First-principles data

At the r2SCAN+rVV10 level, Cs<sub>3</sub>CuK<sub>2</sub>P<sub>2</sub> (R-3m, No. 166) shows an average net Bader charge per Cs atom of 0.65 e, an average net Bader charge per K atom of 0.73 e, an average net Bader charge per Cu atom of -0.13 e and an average net Bader charge per P atom of -1.64 e.
At the r²SCAN level, Ba2CaB6O12 (R-3c) shows a pressure derivative of the band gap of 93.7 meV/GPa, a calculated derivative of the band gap with respect to ln V of -4.54 eV, a calculated slope of the minimum direct gap vs. ln(V/V<sub>0</sub>) of -4.73 eV and an inverse volume compressibility of 48.4 GPa.